Within DFT (r2SCAN), an O atom (bonded to 1 In, 1 Ga and 2 Zn; 3.64 Å from the defect) at an O vacancy holding two H (charge 0; as two H on metals; the missing O was bonded to 2 In, 1 Ga and 1 Zn; nearest metals Zn at 2.0 Å, Ga at 2.4 Å, In at 2.5 Å, In at 2.5 Å and Ga at 3.3 Å) in amorphous InGaZnO4 of low density (4.75 g/cm³) (remark: not checked against measurements; a learned potential made the glass; with the core hole its sign may differ) is found to have an initial-state O 1s binding-energy shift (relative to its element's mean in the defect-free film) of 0.13 eV and an initial-state O 1s binding-energy shift (relative to the same atom without the defect) of 0.11 eV.
Within hybrid DFT (HSE06), the H–As complex (H_{i}–As_{Si}) in quartz (O2Si) (space group P3_221, #154) (charge +1, spin 1/2, about C1 symmetry, nucleus: O with 1 Si at 1.65 Å and 1 As at 1.72 Å, 1.72 Å from the atom with the most spin) (remark: this charge is never the stable one) is found to have a principal ¹⁷O hyperfine value (smallest in size) of -38.5 MHz, a principal ¹⁷O hyperfine value (middle in size) of -38.8 MHz, a principal ¹⁷O hyperfine value (largest in size) of -62.4 MHz and a core-polarization part of the isotropic ¹⁷O hyperfine coupling of 4.69 MHz.